We ran DFT-r2SCAN on the (101) surface of LiCaP in Pnma and found that its surface energy σ is 0.97 J/m^2.
We ran DFT-r2SCAN on the (112) surface of TiW7 in P4/mmm and found that its surface energy σ is 3.40 J/m^2.
We ran r2SCAN+rVV10 on Tc3Tl2S2 (001) in #12 and found that its surface energy σ is 0.74 J/m^2.
When TmMn6Sn6 (10-13) in #191 is calculated with DFT-r2SCAN (remark: perhaps lowered by a distortion), the surface energy σ is 1.03 J/m^2.
When the (10-14) surface of Sc2MgO in R-3m is calculated with DFT-r2SCAN, the surface energy σ is 1.03 J/m^2.
When In3AsP2 (101) in #9 is calculated with DFT-r2SCAN, the surface energy σ is 0.67 J/m^2.
When Nb4ZnSi (110) in #124 is calculated with DFT-r2SCAN, the surface energy σ is 2.61 J/m^2.
We ran r2SCAN+rVV10 on the (021) surface of La3InTe6 in Cmc21 and found that its surface energy σ is 0.51 J/m^2.
When Zr6C5 (10-1) in #12 is calculated with DFT-r2SCAN, the surface energy σ is 1.83 J/m^2.
We ran DFT-r2SCAN on HfW (210) in #221 and found that its surface energy σ is 2.28 J/m^2.
When BaWN3 (111) in #12 is calculated with DFT-r2SCAN, the surface energy σ is 0.62 J/m^2.
We ran DFT-r2SCAN on Al11O15N (110) in #1 (remark: may be polar) and found that its surface energy σ is 1.76 J/m^2.